DFT results

ErLiCs$_{2}$Br$_{6}$ (space group R$\bar{3}$m, No. 166) by r2SCAN+rVV10 → in-plane electron effective mass m*$_{ab}$ 1.5 m0, electron effective mass along c 5.3 m0